Simulation summary

[r2SCAN+rVV10] C6H6N2O2Se (P-1): orientationally averaged effective hole mass (harmonic average) = 2.778 m₀